| Crystal | Functional | Remark | Result |
|---|---|---|---|
| cubic InP(100)/orthorhombic CuSbS₂(001) | r²SCAN+rVV10 | - | work of interfacial separation 0.655 J/m²; shortest film–substrate distance 2.59 Å; interface dipole 0.228 eV |
| tetragonal YB₄(001)/rhombohedral AgScO₂(011̄2) | r²SCAN+rVV10 | this method failed a lab check: work of separation | work of interfacial separation 2.63 J/m² |
| cubic CdSe(111)A/orthorhombic Ag₂BaSnSe₄(010) | r²SCAN+rVV10 | - | work of interfacial separation 0.666 J/m²; shortest film–substrate distance 2.55 Å |
| rhombohedral Bi₄Se₃(0001)/cubic Cu(100), coincidence cell 3 | r²SCAN+rVV10 | - | work of interfacial separation 1.17 J/m²; shortest film–substrate distance 2.61 Å; work function of Bi₄Se₃ minus that of Cu -0.167 eV |